Computed values

Q: What does DD-PBE0 on HSE06 geometries give for Ge(Al)-B(Al) in wurtzite AlN [P63mc] (charge 0, spin 1/2, about C1 symmetry, nucleus: B with 4 N at 1.58 to 1.69 Å, part of the defect, 3.14 Å from the atom with the most spin) (remark: this charge is never the stable one)?
A: The isotropic hyperfine parameter a for ¹¹B is 24.1 MHz, the axial part b of the boron-11 hyperfine tensor (where A∥ = a + 2b) is 2.76 MHz, the boron-11 quadrupole coupling constant (QCC) is -0.44 MHz and the Voronoi atomic spin population ρ is 0.022 electrons.